Formula & Symmetry & Method & Average Bader volume of Ni [Å3] & Average Bader volume of Pd [Å3] & Average Bader volume of Cu [Å3] \\
\hline
Cu3PdNi & P-1 & r2SCAN & 11.4 & 15.2 & 11.1 \\